Simulation summary

Within r²SCAN, lanthanum on the gallium site (La_{Ga}) in zinc-blende gallium monoarsenide in F-43m, No. 216 (neutral, La relaxed off-center) (remark: rough, as an atom is too loosely held to be harmonic) is found to have a stretching force constant between La and As (the 3 nearest As among the neighbors of La and of its starting site) of 7.5 eV/Å² and a stretching force constant between La and As (the 4th nearest As among the neighbors of La and of its starting site) of 2.2 eV/Å².